DFT results

When Zr$_2$Cu$_2$Ga$_3$ (Cmcm) is calculated with r²SCAN, the product of resistivity and electron mean free path along the least favourable axis is 48.4 ×10⁻¹⁶ Ω m².

When Ag$_5$Zn$_3$ (P4/mmm) is calculated with r²SCAN, the product of resistivity and electron mean free path along the least favourable axis is 10.1 ×10⁻¹⁶ Ω m².

When Sc$_2$Ni$_3$Zn$_4$ (Fmmm) is calculated with r²SCAN, the product of resistivity and electron mean free path along the least favourable axis is 29.4 ×10⁻¹⁶ Ω m².

When ScFe$_6$P$_4$ (P$\bar{6}$m2) is calculated with r²SCAN, the product of resistivity and electron mean free path along the least favourable axis is 46.9 ×10⁻¹⁶ Ω m².

We ran r²SCAN on ScGe (Cmcm) and found that its product of resistivity and electron mean free path along the least favourable axis is 27.2 ×10⁻¹⁶ Ω m².

When Ba$_3$Au$_3$Zn$_2$ (Cmcm) is calculated with r²SCAN, the product of resistivity and electron mean free path along the least favourable axis is 31.5 ×10⁻¹⁶ Ω m².

We ran r²SCAN on Ni$_2$Pd$_3$Cu (P4/mmm) and found that its product of resistivity and electron mean free path along the least favourable axis is 10.1 ×10⁻¹⁶ Ω m² and its spin polarization of the current is 44 %.

We ran r²SCAN+rVV10 on Ba$_5$SnCl$_5$ (C2/m) and found that its product of resistivity and electron mean free path along the least favourable axis is 80.9 ×10⁻¹⁶ Ω m².

When La2Ru2Ga2B (C2/m) is calculated with r²SCAN, the product of resistivity and electron mean free path along the least favourable axis is 26.2 ×10⁻¹⁶ Ω m².

When HfTiP$_2$ (P$\bar{3}$m1) is calculated with r²SCAN, the product of resistivity and electron mean free path along the least favourable axis is 43.2 ×10⁻¹⁶ Ω m².

We ran r²SCAN on LaEu$_2$PdPt$_2$Pb$_3$ (Amm2) and found that its product of resistivity and electron mean free path along the least favourable axis is 40.0 ×10⁻¹⁶ Ω m².

We ran r²SCAN on VCu$_4$ZnAl$_2$ (P4/mmm) and found that its product of resistivity and electron mean free path along the least favourable axis is 45.3 ×10⁻¹⁶ Ω m².

We ran r²SCAN on Y$_2$Rh$_3$CuSi$_4$ (P$\bar{4}$m2) and found that its product of resistivity and electron mean free path along the least favourable axis is 28.3 ×10⁻¹⁶ Ω m².

When V3MoFe2 (Cmmm) is calculated with r²SCAN, the product of resistivity and electron mean free path along the least favourable axis is 13.1 ×10⁻¹⁶ Ω m² and the spin polarization of the current is -32 %.

When Y$_5$Pt$_6$ (Cmmm) is calculated with r²SCAN, the product of resistivity and electron mean free path along the least favourable axis is 27.7 ×10⁻¹⁶ Ω m².

We ran r²SCAN on Ba$_2$Zn$_4$In$_3$Ga (P$\bar{4}$m2) and found that its product of resistivity and electron mean free path along the least favourable axis is 21.3 ×10⁻¹⁶ Ω m².